r²SCAN+U gives CaO12Ti4Y3 in P1 a rigidity modulus of 85.2 GPa, a Young's modulus (Y) of 221 GPa, a Poisson ratio (ν) of 0.30, a calculated density of 4.96 g/cm³, a hydrostatic bulk modulus of 181 GPa and a universal anisotropy index A^U of 0.11.
DFT (r2SCAN) gives AlCrGa2S6 in C2/c an average Bader volume of Ga of 12.3 Å³, an average Bader volume of Al of 4.6 Å³, an average Bader volume of Cr of 9.9 Å³ and an average Bader volume of S of 24.9 Å³.
r²SCAN+rVV10 predicts that PdSb2Sr in Cmcm has an absorptive part of the interband relative permittivity at 3 eV of 8.5 and an absorptive part of the interband relative permittivity at 5 eV of 7.9.
DFT (r2SCAN) gives LaMn4S8 in R-3m a worst-axis ρ0λ of 87.1 ×10⁻¹⁶ Ω m² and a current spin polarisation P of 82 %.
r²SCAN+rVV10 predicts that La5SSb4 in Immm has a CIELAB lightness L* of 66, a CIE 1976 a* coordinate of -1, a CIELAB yellow-blue coordinate b* of -1 and a C*ab of 2.
r²SCAN+rVV10 shifted to the HSE06 gap predicts that Ag(AsF6)2 in P-1 has a 589 nm refractive index for polarization 41° off the c-axis of 1.48, a n (λ = 589 nm, E at 21° to b) of 1.59 and a 589 nm refractive index for polarization 49° off the c-axis of 1.61.
DFT (r2SCAN) gives AgCaSrZn in Amm2 a Sr 4d partial density of states at the Fermi level per eV per Sr atom of 0.75, a Ca 3d partial density of states at the Fermi level per eV per Ca atom of 0.54, an Ag 4d partial density of states at the Fermi level per eV per Ag atom of 0.028 and a Zn 3d partial density of states at the Fermi level per eV per Zn atom of 0.005.
DFT (r2SCAN) predicts that Au5GaY6 in Immm has a reflectance dip wavelength of 400 nm and a R at the reflectance dip of 37 %.
DFT (r2SCAN) gives Zr2FeGe2 in C2/m an E_form of -0.7 eV atom⁻¹.
r²SCAN+rVV10 predicts that Ba6Sb3As in P21/c has a bulk elastic modulus of 25 GPa.
r²SCAN+rVV10 predicts that Pd(O2)Cl2 in P-1 has a mean atoms-in-molecules (AIM) charge on Pd of 0.69 e, a mean atoms-in-molecules (AIM) charge on Cl of -0.34 e and a mean atoms-in-molecules (AIM) charge on O of -0.01 e.
r²SCAN+rVV10 gives BaCaLa2Te4 in P2/m an absorptive part of the interband relative permittivity at 3 eV of 2.9 and an absorptive part of the interband relative permittivity at 5 eV of 7.9.
DFT (r2SCAN) gives Cu2MnS2SnTe2 in C2 a 3d-projected electron count per Cu site in the occupied bands of 9.8, a barycentre of the filled part of the Cu 3d band referenced to the valence band edge Ev of -2.03 eV, a 3d-projected electron count per Mn site in the occupied bands of 5.3, a barycentre of the filled part of the Mn 3d band referenced to the valence band edge Ev of -3.41 eV, a 5s-projected electron count per Sn site in the occupied bands of 1.4 and a barycentre of the filled part of the Sn 5s band referenced to the valence band edge Ev of -8.40 eV.
DFT (r2SCAN) gives Ti2NiB2 in Cmmm a total magnetic moment per atom of 0.0 Bohr magnetons per atom.
DFT (r2SCAN) predicts that AlCuGeS4 in I-4 has a 3d-projected electron count per Cu site in the occupied bands of 9.7, a barycentre of the filled part of the Cu 3d band referenced to the valence band edge Ev of -1.16 eV, a 3p-projected electron count per Al site in the occupied bands of 1.6, a 4s-projected electron count per Ge site in the occupied bands of 1.2, a barycentre of the filled part of the Ge 4s band referenced to the valence band edge Ev of -10.26 eV and a 4p-projected electron count per Ge site in the occupied bands of 2.1.
DFT (r2SCAN) gives Mg4PtZn3 in P4/mmm a cell volume per atom of 17 Å³ per atom.